When Zn3STe2 [C222] is calculated with Stillinger-Weber (force field) (remark: doubtful: it relaxed to a cell whose proportions differ from the given one's by over 8%), the bulk modulus B0 is 99 GPa.